Simulation summary

## Si3N4/GaN (polar faces), model's 7 N atoms bonded to three Ga and one Si in the GaN in a stack
PBEsol on HSE06 geometries results
remark: atoms' shifts narrowly missed their lab check; one small model of the interface
mean initial-state N 1s binding-energy shift (relative to the mean line inside the GaN): 0.31 eV
lowest initial-state N 1s binding-energy shift (relative to the mean line inside the GaN): 0.08 eV
highest initial-state N 1s binding-energy shift (relative to the mean line inside the GaN): 0.56 eV

## Al2O3 on Al0.25Ga0.75N(0001), model's 16 N atoms bonded to two Al and two Ga in the Al0.25Ga0.75N in a stack
PBEsol on HSE06 geometries results
remark: atoms' shifts narrowly missed their lab check; one small model of the interface; the glass has partly ordered
mean initial-state N 1s binding-energy shift (relative to the mean line inside the Al0.25Ga0.75N): -0.23 eV
lowest initial-state N 1s binding-energy shift (relative to the mean line inside the Al0.25Ga0.75N): -0.42 eV
highest initial-state N 1s binding-energy shift (relative to the mean line inside the Al0.25Ga0.75N): 0.03 eV

## non-crystalline HfO2 confined between the (001) faces of two TaN electrodes, model's 12 N atoms bonded to five Ta in the electrode in a stack
PBEsol on r²SCAN geometries results
remark: atoms' shifts narrowly missed their lab check; one small model of the interface
mean initial-state N 1s binding-energy shift (relative to the mean line inside the electrode): -0.45 eV
lowest initial-state N 1s binding-energy shift (relative to the mean line inside the electrode): -0.66 eV
highest initial-state N 1s binding-energy shift (relative to the mean line inside the electrode): -0.28 eV